DFT results

Sc$_3$Ni$_2$ (10-1) surface (P-1, No. 2), no spin by r2SCAN => E$_{vac}$ − E$_F$ 3.1 eV
MgCuAs (Pnma), (013) surface by PBEsol => E$_{vac}$ − E$_F$ 4.2 eV